DFT-HSE06 gives the oxygen vacancy complexed with scandium replacing magnesium in MgO (charge 0, spin 1/2, about C2v symmetry, nucleus: Mg with 5 O at 2.07 to 2.13 Å, 2.94 Å from the atom with the most spin, mean of 2 alike) a ²⁵Mg nuclear quadrupole coupling constant of -0.93 MHz, an integrated spin magnetization in the atom's Voronoi volume of 0.010 electrons, a net s-electron spin within the atom's projector augmented-wave sphere of -0.001 electrons and a d contribution to the site's PAW-sphere spin magnetisation of 0.001 electrons.